First-principles data

Ca2Sn2SiGeO10 (space group C2) was studied in PBEsol, where its energy relative to the composition-weighted average of CaSnSiO5 and CaSnGeO5 in their C2/c forms equals 2.145 meV per atom.